crystal & system & functional & Al–N bond distance in the adsorbate [Å] & maximum C–N bond distance in the adsorbate [Å] \\
\hline
Al(dmap)(CH3) adsorbed on Al-terminated θ-CuAl2(001) & dmap: 1-dimethylamino-2-propoxide & rev-vdW-DF2 & 2.12 & 1.49 \\